Crystal  Space group  Method  Result
LiNbRu₂  No. 225  isotropic Eliashberg theory in PBEsol  superconducting temperature by isotropic Eliashberg theory 7.2 K
Tl₃InCl₄  No. 99  G0W0 from r2SCAN (with r2SCAN's spin-orbit coupling added)  calculated least direct gap by G0W0 with spin-orbit coupling 2.83 eV; calculated excess of the least direct gap over the band gap by G0W0 with spin-orbit coupling 0.24 eV
ErScWO6  P312  r2SCAN  density 7.25 g/cm³; energy above competing phases 41 meV/atom
Na₂SrSnS₄  No. 42  r2SCAN  electronic permittivity by r2SCAN 4.66